## iseite (Mo$_3$Mn$_2$O$_8$)
HSE06 results
magnetization M: 0.00 μB per atom

## RbY3Hf2O9 (P21/m)
PBEsol results
magnetization M: 0.00 μB per atom

## ZnCu$_4$Pt$_3$ (P6$_3$/mmc)
r²SCAN results
magnetization M: 0.00 μB per atom

## SnCdLi$_2$Te$_4$ (Pmn2$_1$)
r²SCAN+rVV10 results
magnetization M: 0.00 μB per atom

## Al$_4$Ga$_3$SbAs$_6$ (C2)
HSE06 results
magnetization M: 0.00 μB per atom

## Cd$_2$Sr$_4$As$_2$Se$_3$ (P-3m1)
r²SCAN+rVV10 results
magnetization M: 0.00 μB per atom

## V$_7$Sc$_6$C$_{12}$ (R-3)
r²SCAN results
magnetization M: 0.00 μB per atom

## Nb$_2$Sr$_5$O$_{10}$ (Pc)
r²SCAN+rVV10 results
magnetization M: 0.00 μB per atom

## alpha-cristobalite SiO$_2$ (P4$_1$2$_1$2)
r²SCAN results
magnetization M: 0.00 μB per atom

## Mn$_2$CuO$_4$ (Imma)
r²SCAN+U results
magnetization M: 1.00 μB per atom

## Mn$_8$VSi$_2$B$_9$ (Cmcm)
r²SCAN results
remark: the magnetic order is undecided
magnetization M: 0.71 μB per atom

## In$_2$Sc$_4$O (I4/mmm)
r²SCAN results
magnetization M: 0.00 μB per atom